Calculated properties

W$_{5}$MoSi$_{2}$ (P$\bar{4}$m2); r²SCAN+SOC; DOS within ~0.2 eV of E$_{F}$ 0.424 states/eV per atom